Calculated properties

compound  symmetry  system  method  remark  result
Sc2BiSbTe6  Pm  -  rVV10  doubtful  electron effective mass m* 0.69 m_0
YbFe2Ge2  I4/mmm, No. 139  (1 0 0) facet, 3.9 Å thick film  DFT-HSE06  doubtful: the result may owe much to the strain of another method's geometry  maximum local spin moment 2.591 Bohr magnetons
BaLa2Se3  P-3m1, No. 164  -  PET-MAD-S 1.6 (machine-learned potential)  -  formation energy from the elements -2.30 eV atom⁻¹
ZrCoGe  P4/nmm, No. 129  -  PBEsol+DMFT  -  maximum PM-phase persistent d-shell moment 0.241 Bohr magnetons; largest instantaneous d-electron local moment 1.423 Bohr magnetons; quasiparticle mass renormalisation 1.266